{"formula": "potassium platinum sulfide KPt2S3", "sg": "R-3m", "xc": "r2SCAN meta-GGA", "average partial charge on potassium by Bader partitioning [e]": 0.84, "average partial charge on platinum by Bader partitioning [e]": 0.26, "average partial charge on sulfur by Bader partitioning [e]": -0.46}
{"formula": "Pd2PtZn6", "sg": "C2/c", "xc": "r2SCAN meta-GGA", "average partial charge on palladium by Bader partitioning [e]": -0.59, "average partial charge on platinum by Bader partitioning [e]": -0.98, "average partial charge on zinc by Bader partitioning [e]": 0.36}